{"compound": "strontium cobalt germanide (SrCo₄Ge₆)", "space_group": "I-42m, #121", "method": "SevenNet-0 (machine-learned potential)", "remark": "without LO-TO splitting", "highest phonon wavenumber at q = 0 (without LO–TO splitting) [cm⁻¹]": 305}
{"compound": "ScSbSe₃", "space_group": "P2₁/m, #11", "system": "2D slab, 2 ML", "method": "rVV10", "E_vac − E_VBM [eV]": 5.51}
{"compound": "ordered Mg₀.₆₂₅Zn₀.₃₇₅O", "space_group": "F222, #22", "system": "neutral vacant Mg site (VMg) (site 1 of 3), supercell size: 32 atoms", "method": "r2SCAN", "max. atomic spin moment m_s [μB]": 0.269}
{"compound": "yttrium cobalt ruthenium germanide (YCoRuGe₂)", "space_group": "I-4m2, #119", "method": "PBEsol", "volume [Å³/atom]": 16.3}